a Na₂Sr₄O₁₀(102̄) slab in #12 was studied in r²SCAN (remark: perhaps lowered by a distortion), where its surface energy equals 0.42 J/m2.

Within r²SCAN, a Co₂V₃B₄(121) slab in #71 is found to have a surface energy of 2.93 J/m2.